First-principles data

According to r2SCAN with HSE06's shift, amorphous Zn80Sn12Hf8 oxide (remark: a learned potential made the glass) has a refractive index at 633 nm of 2.055.